Simulation summary

We ran HSE06 on r²SCAN geometries on an O atom (bonded to 2 In, 1 Ga and 1 Zn; 3.27 Å from the defect) at an O vacancy holding one H (charge -1; as H on metal; the missing O was bonded to 1 Ga and 3 Zn; nearest metals Zn at 2.0 Å, Ga at 2.0 Å, In at 2.1 Å, Zn at 2.8 Å and Ga at 2.9 Å) in amorphous InGaZnO4 quenched at 3 K/ps (remark: such values missed their lab check; a learned potential made the glass; metals trap two of the electrons, and in HSE06 such forms are almost never as stable as charge +1) and found that its ¹⁷O NMR quadrupolar coupling parameter C_Q is 3.94 MHz.